First-principles data

The (001) face of Ba3Ag4Sn2 in C2/m, No. 12 (9.3 Å film) was studied in MS-PBEl (remark: doubtful: it includes the strain energy of another functional's geometry), where its surface formation energy equals 0.42 J m⁻². The (100) surface of LuBiO3 in Pnma (12.2 Å film) was studied in SevenNet-0+D3(BJ) (machine-learned potential), where its surface formation energy equals 1.16 J m⁻². Within r²SCAN+rVV10, the (111) face of Ir6Al2B in Fm-3m, No. 225 (4.5 Å film) is found to have a surface formation energy of 2.78 J m⁻². The (010) face of Ca4AuAgN2 in Amm2, No. 38 (7.0 Å film) was studied in r²SCAN+D3(BJ)-ATM, where its surface formation energy equals 1.31 J m⁻². The (100) face of Pb2Sn2S3Te in P-1, No. 2 (20.7 Å film) was studied in PBEsol (remark: doubtful: the cells may differ in a second way, such as a distortion that only some of them made, so their differences needn't come from the stated change), where its surface formation energy equals 0.42 J m⁻². The (110) surface of Fe4Pt in I4/m (9.2 Å film) was studied in r²SCAN+rVV10 (remark: doubtful: it includes the strain energy of another functional's geometry), where its surface formation energy equals 3.00 J m⁻². The (001) face of RuGa2 in Fddd, No. 70 (10.8 Å film) was studied in MACE-MPA-0 (machine-learned potential), where its surface formation energy equals 1.29 J m⁻². The (110) surface of NbIr4Al5 in P4/mmm (8.4 Å film) was studied in rev-vdW-DF2 (remark: doubtful: it includes the strain energy of another functional's geometry), where its surface formation energy equals 2.18 J m⁻². Within EAM (force field), the (110) face of Pt3Ni7 in Pmm2, No. 25 (6.3 Å film) is found to have a surface formation energy of 2.06 J m⁻². Within r²SCAN, the (010) face of Au4CuGa in Cmmm, No. 65 (16.3 Å film) is found to have a surface formation energy of 0.83 J m⁻². Within PBEsol, the (001) face of InI2 (indium(I) tetraiodoindate(III)) in Pnna, No. 52 (11.0 Å film) is found to have a surface formation energy of 0.05 J m⁻². Within HSE06, the (110) face of MgAu7Al2 in I4/mmm, No. 139 (4.3 Å film) (remark: doubtful: it includes the strain energy of another functional's geometry) is found to have a surface formation energy of 0.79 J m⁻².